DFT results

Crystal, Space group, Functional, Energy of formation [eV/atom]
Hf2Pt3, I4/mmm, OFR2, -1.14
Cd3ZnS4, R3m, DFT (PBEsol), -0.67
MgNa2SnTe4, #82, rev-vdW-DF2, -0.60
Y3Ga, P4/mmm, MS2, -0.31